DFT results

rev-vdW-DF2//r²SCAN+rVV10 run on clean (0001) surface of ruthenium, reaction Ru(tmm)(CO)3 → Ru(tmm)(CO)2* + CO* (Ru(tmm)(CO)3 = tricarbonyl(trimethylenemethane)ruthenium) at a full inhibitor layer of (dimethylamino)trimethylsilane (bound by SiMe3(NMe2) → SiC5H14N* + ½ H2; 1.9 per nm²), 1.57 nm² cell (remark: not checked against measurements; the inhibitors move aside, over an unknown barrier) finished: reaction energy (from the separated reactants to the adsorbed products) = -2.27 eV
r²SCAN+rVV10//rev-vdW-DF2 run on surface reaction CH3C(C)O_ads → CH2C(C)O_ads + H_ads on single-crystal Mo(321) (remark: not checked against measurements) finished: reaction energy (each species adsorbed separately) = -0.22 eV
rev-vdW-DF2 run on the reaction CH2CN* → CHCN* + H* on Si-terminated NiSi2(111) (remark: not checked against measurements) finished: reaction energy (each species adsorbed separately) = 0.33 eV
r²SCAN+rVV10 run on Si27C18O45H54 supercell representing low-k OSG (SiCOH) with 2 terminal methyls per 3 Si, reaction Si-CH3 + HBr → Si-Br + CH4 of one molecule with one Si-CH3 bond, at one 1.83 Å bond picked as typical, with the attacked Si bonded to 3 O and 1 C, and the leaving C to 3 H and 1 Si at angles of 109°, 110° and 113° to the bond (remark: this method missed its lab check on reaction energies; the glass is a bond-switching model) finished: reaction energy (from the free gas and the empty glass, with the by-product removed to the gas, negative if favourable) = -0.93 eV
rev-vdW-DF2 run on reaction NH* → H* + N* on Mo/Si-terminated tetragonal MoSi2(110) (remark: not checked against measurements) finished: reaction energy (each species adsorbed separately) = 0.14 eV
optB88-vdW//r²SCAN+rVV10 run on Cu2O(100) with 5.6×10¹⁴ cm⁻² bridging OH (copper native oxide model), reaction Ru(EtCp)2 → C14H17Ru* + H* (by C-H scission, and then H2O leaves to the gas; Ru(EtCp)2 = bis(ethylcyclopentadienyl)ruthenium) at a full inhibitor layer of aniline (bound by aniline + OH* → C6H6N* + H2O; 4.2 per nm²), less one molecule per cell,, 1.43 nm² cell (remark: not checked against measurements) finished: reaction energy (from the separated reactants to the adsorbed products) = 0.24 eV, reaction energy (from the separated reactants to the separated products) = 1.25 eV
optB88-vdW//rev-vdW-DF2 run on dissociation of adsorbed N(CH3)2 into adsorbed CH3NCH2 and adsorbed H on the Ru/Si-terminated (110) surface of CsCl-type RuSi (remark: not checked against measurements) finished: reaction energy (each species adsorbed separately) = 0.24 eV
rev-vdW-DF2//r²SCAN+rVV10 run on amorphous SiO2 with 4.1 OH per nm², reaction O-H* + SiH3(nBu) → O-SiH2(nBu)* + H2 (SiH3(nBu) = butylsilane), 1.45 nm² cell (remark: not checked against measurements; one patch of a glass that a learned potential made; the slab has a lower form) finished: reaction energy (from the separated reactants to the adsorbed products) = -1.34 eV, reaction energy (from the separated reactants to the separated products) = -1.31 eV, desorption energy of the gaseous product = 0.04 eV
r²SCAN+rVV10 run on clean silicon (001) 2×1 surface with SB steps of the rebonded type, reaction BH3(g) → BH2* + H* (dissociative adsorption) at two neighbouring rebonded atoms at a step's foot (bare Si and bare Si), 4.73 nm² cell (remark: not checked against measurements; a structure isn't fully relaxed; the steps were kept buckled, though a level form with spins is lower in some methods) finished: reaction energy (from the separated reactants to the product) = -2.33 eV
r²SCAN+rVV10//rev-vdW-DF2 run on splitting of chemisorbed SiClF into adsorbed SiF and a chlorine adatom on Si-terminated C54-type TiSi2(111) (remark: not checked against measurements) finished: reaction energy (each species adsorbed separately) = 0.30 eV
RPBE//rev-vdW-DF2 run on Al(CH3)3Br_ads → Al(CH3)3_ads + Br_ads on aluminum-terminated Al3Ti(110) (remark: this method puts whole depositions too far uphill) finished: reaction energy (each species adsorbed separately) = -0.08 eV
RPBE//rev-vdW-DF2 run on the reaction Mo(N(CH3)2)2(NH3)* → Mo(HN(CH3)2)(N(CH3)2)(NH2)* on Mo/N-terminated β-Mo2N(001) (remark: this method puts whole depositions too far uphill) finished: reaction energy (each species adsorbed separately) = -0.33 eV
r²SCAN+rVV10 run on clean (111) surface of copper, reaction HfCp(NMe2)3 → Hf(C5H5)(NMe2)2* + NMe2* (HfCp(NMe2)3 = (cyclopentadienyl)tris(dimethylamido)hafnium) at a full inhibitor layer of trichloro(propyl)silane (bound by Si(nPr)Cl3 → SiC3H7Cl2* + Cl*; 2.0 per nm²), 1.48 nm² cell (remark: not checked against measurements; a product has no bond to the surface, and might desorb; other bonds change too; the inhibitors move aside, over an unknown barrier) finished: reaction energy (from the separated reactants to the adsorbed products) = -0.29 eV
RPBE//rev-vdW-DF2 run on the reaction HCOOH* → CHOH* + O* on Rh(211) (remark: not checked against measurements) finished: reaction energy (each species adsorbed separately) = 0.02 eV
rev-vdW-DF2 run on reaction Ir(acac)(CO)* → Ir(CO)* + acac* on Al/Ir-terminated IrAl(110), acac: acetylacetonate (remark: this method puts whole depositions too far uphill) finished: reaction energy (each species adsorbed separately) = 0.06 eV
rev-vdW-DF2 run on PtSi(011) surface reaction cyclo[CH2CH2CH2CH2CH2CH2CHCH]* → cyclo[CH2CH2CH2CHCH2CH2CHCH]* + H* (silicon termination, unit cell with b < a < c) (remark: not checked against measurements) finished: reaction energy (each species adsorbed separately) = -0.22 eV
optB88-vdW//rev-vdW-DF2 run on reaction Ir(Cp)* → Ir* + (Cp)* on Si-terminated IrSi(011) (axes b < a < c) (remark: this method puts whole depositions too far uphill) finished: reaction energy (each species adsorbed separately) = 1.18 eV
r²SCAN+rVV10 run on clean (110) surface of tungsten, reaction MoO2Cl2 → MoO2Cl2* (between the inhibitors) at a full inhibitor layer of butylphosphonic acid (bound by BuPO3H2 → PC4H10O3* + ½ H2; 5.4 per nm²), less one molecule per cell,, 1.48 nm² cell (remark: not checked against measurements; the inhibitors move aside, over an unknown barrier; the reference layer relaxed to a lower form) finished: reaction energy (from the separated reactants to the adsorbed products) = -3.44 eV
r²SCAN+rVV10//rev-vdW-DF2 run on dissociation of adsorbed CH3C(CH)OH into adsorbed CH3C(CH)O and H on the Al/Rh-terminated RhAl(110) surface (remark: not checked against measurements) finished: reaction energy (each species adsorbed separately) = -0.75 eV
r²SCAN on r²SCAN+rVV10 geometries run on amorphous SiBCN containing 8 atomic percent hydrogen (modeled as Si28B24N54C8H10), reaction B-N + H2O → B-OH + H-N of one molecule with one B-N bond, at one 1.43 Å bond picked as typical, with the attacked B bonded to 3 N, and the leaving N to 3 B at angles of 111° and 123° to the bond (remark: the same calculation in r2SCAN+rVV10 missed its lab check on reaction energies; the glass is a bond-switching model; this glass's gap and easiest reactions may be those of defects; the attacked bond doesn't fully break) finished: reaction energy (from the free gas and the empty glass, negative if favourable) = 0.46 eV
r²SCAN+rVV10//rev-vdW-DF2 run on the reaction CH3* → CH2* + H* on Al/Ni-terminated NiAl(110) precovered with 8.5 CH3 per nm², 0.94 nm² cell (remark: not checked against measurements; the layer rearranges into a higher form than its reference, and a lower one may exist) finished: reaction energy (each species adsorbed separately) = 0.36 eV
HSE06-D3(BJ)//r²SCAN+rVV10 run on amorphous HfO2 with 6.7×10¹⁴ OH/cm², reaction [C2H2N3]* + Hf(NMe2)4 → NMe2* + [C2H2N3]Hf(NMe2)3* (Hf(NMe2)4 = tetrakis(dimethylamido)hafnium) at a full inhibitor layer of 1,2,4-triazole (bound by triazole + OH* → C2H2N3* + H2O; 4.2 per nm²), 1.19 nm² cell (remark: not checked against measurements; one patch of a glass that a learned potential made) finished: reaction energy (from the separated reactants to the adsorbed products) = -1.08 eV
r²SCAN+rVV10//rev-vdW-DF2 run on surface reaction C5H4(C2H5)* → cyclo[C(CHCH3)CHCHCHCH]* + H* on the (211) facet of Ir (remark: not checked against measurements) finished: reaction energy (each species adsorbed separately) = -0.69 eV
r²SCAN+rVV10//rev-vdW-DF2 run on the reaction CH3C(CH2)CH2* → CH3C(CH)CH2* + H* on Al-terminated RuAl(100) (remark: not checked against measurements) finished: reaction energy (each species adsorbed separately) = 0.96 eV
r²SCAN+rVV10//rev-vdW-DF2 run on surface reaction CH2C(C)NCHC_ads → CHC(C)NCHC_ads + H_ads on single-crystal Ni(111) (remark: not checked against measurements) finished: reaction energy (each species adsorbed separately) = 0.18 eV
optB88-vdW//rev-vdW-DF2 run on HCO_ads → CH_ads + O_ads on silicon-terminated CoSi2(111) (remark: not checked against measurements) finished: reaction energy (each species adsorbed separately) = 0.31 eV
RPBE//rev-vdW-DF2 run on the reaction COOH* → CO2* + H* on Co/Si-terminated CoSi(100) (remark: not checked against measurements) finished: reaction energy (each species adsorbed separately) = 0.20 eV
rev-vdW-DF2 on r²SCAN+rVV10 geometries run on amorphous organosilicate dielectric (SiCOH) containing one -CH3 group per silicon atom (simulated as Si22C22O33H66), reaction Si-O + NH3 → Si-NH2 + H-O of one molecule with one Si-O bond, mean over 3 typical bonds (remark: the same calculation in r2SCAN+rVV10 missed its lab check on reaction energies; the glass is a bond-switching model) finished: reaction energy (from the free gas and the empty glass, negative if favourable) = 0.51 eV
optB88-vdW//rev-vdW-DF2 run on CH3N* ⟶ CH2N* + H* at the Al-terminated (110) facet of γ-phase TiAl (remark: not checked against measurements) finished: reaction energy (each species adsorbed separately) = -0.20 eV
RPBE//rev-vdW-DF2 run on dissociation of adsorbed Ti(NH2)Cl3 into adsorbed Ti(NH)Cl3 and H on the N/Ti-terminated TiN(100) surface (remark: this method puts whole depositions too far uphill) finished: reaction energy (each species adsorbed separately) = 0.81 eV
r²SCAN+rVV10//rev-vdW-DF2 run on splitting of surface-bound SiH3OC(CH3)(CHC(CH3)(O)) into acac* and SiH3* on the Ni/Si-terminated (111) facet of NiSi, acac: acetylacetonate (remark: not checked against measurements; a lower, chelated state may have been missed) finished: reaction energy (each species adsorbed separately) = -1.00 eV
optB88-vdW//r²SCAN+rVV10 run on amorphous Si3N4 surface with 4.3 NH2 nm⁻² and 4.3 NH nm⁻², reaction N-H* + HfCl4 → N-HfCl3* + HCl at a full inhibitor layer of 2,2,6,6-tetramethyl-3,5-heptanedione (enol) (bound by Hthd + NH2* → C11H19O2* + NH3; 1.7 per nm²), 1.16 nm² cell (remark: not checked against measurements; its edge-sharing tetrahedra may be unusually reactive; one patch of a glass that a learned potential made; the slab has a lower form) finished: reaction energy (from the separated reactants to the separated products) = 1.18 eV